| Crystal | Symmetry | Theory | Remark | Excess enthalpy over a mechanical mixture of P63/mmc Na2MgPb and P63/mmc Na2InPb [meV/atom] |
|---|---|---|---|---|
| Na8Mg3InPb4 | P-6m2 | PET-OMAD-S (machine-learned potential) | doubtful: the cell and its end members may not have kept one structure | 0.865 |